Calculations on HfMoSi in Ima2 with AM05 yield a density of states within about 0.2 eV of the Fermi level of 0.568 states/eV per atom.
Calculations on Ba₂YZrO₆ in C2/m (under biaxial strain of -2.4% in the (001) plane) with DFT-PBEsol yield a density of states within about 0.2 eV of the Fermi level of 0.994 states/eV per atom, an energy relative to the unstrained cell of 10.25 meV/atom and a mean in-plane stress, positive in tension of -4.560 GPa.
With DFT-HSE06, we obtain for Ag₂ZnPbSe₄ in I4̄2m (at a pressure of 3 GPa) a density of states within about 0.2 eV of the Fermi level of 0.024 states/eV per atom.
With LDA (VWN), we obtain for TaRe₂MoP₄ in P3m1 a density of states within about 0.2 eV of the Fermi level of 0.547 states/eV per atom.